Calculated properties

* Li6PO5I (F-43m, #216): HSE06 calculated band gap 6.9 eV
* AuAsCO (P2_1/m, #11): rVV10 calculated band gap 0.8 eV